Simulation summary

A two-dimensional structure of rhombohedral BiAsSe$_{3}$ (space group R3m) (3-layer stack) was studied in r2SCAN meta-GGA, where its calculated band-gap energy equals 0.66 eV. Within HISS+SOC, the (10-10) surface of Co2Ga2Ge (space group P-3m1) (10.2 Å film) is found to have a calculated band-gap energy of 0.00 eV. MgHgS2 (space group Cm) was studied in SCAN+rVV10, where its calculated band-gap energy equals 1.36 eV. trigonal Ti$_{3}$Pt$_{2}$NiSi$_{3}$(11$\bar{2}$0) (space group P3m1) (film thickness 8.1 Å) was studied in HSE06 hybrid DFT, where its calculated band-gap energy equals 0.41 eV. tetragonal La$_{2}$Y$_{2}$Ge$_{2}$O (space group I4/mmm) was studied in r2SCAN meta-GGA, where its calculated band-gap energy equals 0.00 eV. trigonal AgCu$_{4}$Al$_{3}$(11$\bar{2}$0) (space group P3m1) (film thickness 5.5 Å) was studied in HSE06 hybrid DFT, where its calculated band-gap energy equals 0.00 eV. The (100) surface of BaPt2Zn2 (space group I4/mmm) (10.8 Å film) was studied in HSE06 hybrid DFT, where its calculated band-gap energy equals 0.00 eV. Heusler TiPd$_{2}$Al(110) (space group Fm$\bar{3}$m) (film thickness 19.7 Å) was studied in HSE06 hybrid DFT, where its calculated band-gap energy equals 0.00 eV. Within rev-vdW-DF2, triclinic ordered Sn$_{0.5}$Ge$_{0.5}$Se$_{0.125}$S$_{0.875}$ (space group P1) is found to have a calculated band-gap energy of 0.99 eV. Within HSE06 hybrid DFT, tetragonal Ta$_{4}$FeZn(101) (space group P4/mcc) (film thickness 5.8 Å) is found to have a calculated band-gap energy of 0.00 eV. tetragonal MnCo$_{5}$Zn$_{2}$(100) (space group I4/mmm) (film thickness 4.0 Å) was studied in DFT (PBEsol), where its calculated band-gap energy equals 0.00 eV. AlB2-type BaGa$_{2}$(11$\bar{2}$0) (film thickness 4.4 Å) was studied in vdW-DF-cx, where its calculated band-gap energy equals 0.00 eV. A (0001) surface slab of Ti$_{6}$Al$_{2}$O (film thickness ~9 Å, plane indexed on the ordered lattice, Sn replacing the outermost Ti atoms) was studied in HSE06 hybrid DFT, where its calculated band-gap energy equals 0.00 eV. tetragonal Ca$_{4}$GeSe$_{5}$ (space group I4) was studied in r2SCAN meta-GGA, where its calculated band-gap energy equals 2.47 eV. monoclinic CaLaCuTe$_{3}$(001) (space group P2$_{1}$/m) (film thickness 9.6 Å) was studied in HSE06 hybrid DFT, where its calculated band-gap energy equals 1.53 eV. rhombohedral NaRhSe$_{2}$(11$\bar{2}$0) (space group R$\bar{3}$m) (film thickness 5.7 Å) was studied in HSE06 hybrid DFT, where its calculated band-gap energy equals 0.00 eV.